{"compound": "Fe₂CuAl₃", "system": "slab model of the (110) surface, thickness t ≈ 8 Å", "method": "PBEsol", "magnetization M [μB per atom]": 0.34}
{"compound": "Fe3Pt2Pd", "system": "(101) film, about 10 Å thick ({301} on the underlying tetragonal axes), with Ag for the outermost Pt", "method": "v2-sregTM", "magnetization M [μB per atom]": 1.64}
{"compound": "Mn₂Pd₃Cu", "space_group": "P4/mmm", "method": "r²SCAN", "remark": "not the ground state", "magnetization M [μB per atom]": 1.54}
{"compound": "Co₂ZnSi", "system": "slab model of the (110) surface, film thickness ~11 Å, plane indexed on the ordered lattice, Ni replacing the outermost Co atoms", "method": "HSE06", "magnetization M [μB per atom]": 0.33}
{"compound": "Cu₂MnSiS₄", "space_group": "I4̄2m", "method": "DD-r2SCANH", "magnetization M [μB per atom]": 0.62}
{"compound": "Fe₂Ga₂S₅", "space_group": "P3̄m1", "method": "v2-sregTM", "remark": "not the ground state", "magnetization M [μB per atom]": 0.87}
{"compound": "Ni₄ZnO₅(001) surface", "space_group": "Immm", "system": "14.6-Å-thick slab", "method": "HSEsol", "remark": "not the ground state", "magnetization M [μB per atom]": 0.80}
{"compound": "Rb2MnCu2Te4", "space_group": "C2/m", "system": "(110) surface, 7.6 Å film", "method": "PBEsol", "magnetization M [μB per atom]": 0.33}
{"compound": "Nb₈Fe(001) surface", "space_group": "Fmmm", "system": "6.8-Å-thick slab", "method": "HSEsol", "magnetization M [μB per atom]": 0.16}
{"compound": "MoTlOI₄", "space_group": "C2", "system": "2D slab, 1-layer", "method": "PBEsol+SOC", "remark": "not the ground state", "magnetization M [μB per atom]": 0.14}
{"compound": "Mn₃Ge(101̄1) surface", "space_group": "P6₃/mmc", "system": "9.0-Å-thick slab", "method": "PBEsol", "remark": "doubtful", "magnetization M [μB per atom]": 0.97}
{"compound": "Co3Si", "space_group": "Cmcm", "system": "(010) surface, 3.7 Å film", "method": "LDA", "remark": "doubtful", "magnetization M [μB per atom]": 0.95}
{"compound": "FeAl", "space_group": "Imma", "system": "(001) surface, 4.1 Å film", "method": "HSE06", "remark": "doubtful: the cells may be in different spin or electronic states, so their differences needn't come from the stated change", "magnetization M [μB per atom]": 1.40}
{"compound": "CoCu2", "space_group": "P2/m", "system": "(001) surface, 6.2 Å film", "method": "r²SCAN", "magnetization M [μB per atom]": 0.58}
{"compound": "Ni₁₂AlAgCu₂", "space_group": "P1̄", "method": "r2SCAN+rVV10", "magnetization M [μB per atom]": 0.42}
{"compound": "NdCo₂B₂(100) surface", "space_group": "I4/mmm", "system": "3.5-Å-thick slab", "method": "PBEsol", "magnetization M [μB per atom]": 0.99}